Computed values

crystal; space group; method; remark; average volume per atom [Å^3/atom]
tetragonal KHg4As3; P4/mmm, No. 123; DFT-PBEsol; -; 25.1
NiCu3Ag3Zn; Amm2; DFT-PBEsol; -; 13.5
orthorhombic CsAc2F7; Cmmm, No. 65; hybrid DFT (HSE06); -; 23.6
HfZrCoSi2; I-4m2; DFT (r2SCAN); -; 16.7
orthorhombic GdPd2SiGe; Cmcm, No. 63; hybrid DFT (HSE06); -; 17.8
VMo2Mn3; P4/mmm; DFT (r2SCAN); doubtful: the cells may be in different spin or electronic states, so their differences needn't come from the stated change; 14.0
monoclinic ordered CaRhSi0.5Ge0.5N; P21/m, No. 11; r2SCAN+D3(BJ); -; 15.8
monoclinic Tl2ZrSe3; P21/m, No. 11; hybrid DFT (HSE06); -; 29.3
MnRu2RhGa2; C2/m; DFT (r2SCAN); not the ground state; 13.5
tetragonal Rb2Al3; I4/mmm, No. 139; DFT-PBEsol; -; 31.6
KAlTi2O6; C2/c; DFT-PBEsol; -; 14.8
orthorhombic LaCoGe2; Cmcm, No. 63; PET-OMat-S (machine-learned potential); -; 19.5
triclinic SbAs3N4O4; P1, No. 1; DFT (r2SCAN); -; 16.1
tetragonal MnFe2Ni; P4mm, No. 99; DFT-PBEsol; doubtful; 10.4
orthorhombic Sr3PtAlIn2Sn2; Amm2, No. 38; DFT (r2SCAN); -; 26.9
orthorhombic Sc2GaTe; Cmcm, No. 63; DFT (r2SCAN); -; 22.6
cubic AuInSb; F-43m, No. 216; DFT (r2SCAN); -; 25.3
orthorhombic ordered CoGa0.25Al0.75; Pmmm, No. 47; DFT (r2SCAN); -; 11.3
orthorhombic BaAuAs; Cmcm, No. 63; DFT (r2SCAN); -; 27.5
orthorhombic Ba2LiAg3In2Ge2; Pmm2, No. 25; DFT (r2SCAN); -; 25.0
monoclinic ordered InGaTe1.5S1.5; Cm, No. 8; r2SCAN+D3(BJ); -; 27.0
orthorhombic Sr2MgBi2; Cmc21, No. 36; DFT (r2SCAN); -; 36.0
tetragonal Nb2Co2GaAs; I-42d, No. 122; DFT-PBEsol; -; 15.0
trigonal ordered In0.5Ga0.5S0.5Se0.5; P3m1, No. 156; rVV10; -; 26.3